1. Cd2Zn3Se3Te2 (space group R3m), under 1 GPa pressure: DFT-r2SCAN volume 27 Å³/atom
2. C4H4N6S2 (space group C2/c), under 2 GPa pressure: rVV10 lowest optical phonon at the zone centre (negative if imaginary) 60.01 cm⁻¹
3. MoMn3Pd12 (space group P4/mmm): OFR2 density of states within about 0.4 eV of the Fermi level 0.799 states/eV per atom, spin polarisation near the Fermi level 11.20 %, largest spin moment on one atom 4.010 μB
4. C4MnNSe5 (space group C2/c): r2SCANh calculated band gap 1.6 eV
5. Nb5MoCo4 (space group P4/mmm), -0.5% (001) biaxial strain: PET-OMat-S (machine-learned potential) (remark: doubtful: it relaxed to a cell whose proportions differ from the given one's by over 8%) energy relative to the unstrained cell 0.498 meV/atom, mean in-plane stress, positive in tension -1.073 GPa
6. NaHoO2 (space group R-3m): PBEsol+U net magnetic moment 1.0 μB/atom
7. GaB4As3PSb (space group P1), -1% biaxial strain in the (100) plane: TM calculated smallest direct gap 1.535 eV
8. Sc3AgZn2 (space group P-3m1): PET-OMat-S (machine-learned potential) bulk modulus 74 GPa
9. NbWZr2S8 (space group P3m1), at 1 GPa: r2SCAN+D3(BJ) change in volume -2.380 %
10. ScCu2Zn (space group Pm-3m): DFT (LDA) (remark: doubtful: it includes the strain energy of another functional's geometry) formation energy -0.2 eV/atom
11. Ru3PtAl4 (space group R-3m): r2SCAN+rVV10 (remark: doubtful: it includes the strain energy of another functional's geometry) formation energy -0.9 eV/atom
12. FeCo3Pd3 (space group R3m): EAM (force field) lowest optical phonon at the zone centre (negative if imaginary) 46.74 cm⁻¹
13. CeRu2Sb2 (space group I4/mmm): DFT (LDA) volume 21 Å³/atom
14. Zr4Ta2SiC4 (space group C2/m): optB88-vdW density of states within about 0.4 eV of the Fermi level 0.335 states/eV per atom
15. MnFeHfGa2 (space group I-4m2), on the lattice of MnFeHfSi2: DFT-PBEsol calculated band gap 0.0 eV
16. C44H34N2O6 (space group P-1): r2SCANh calculated smallest direct gap 1.443 eV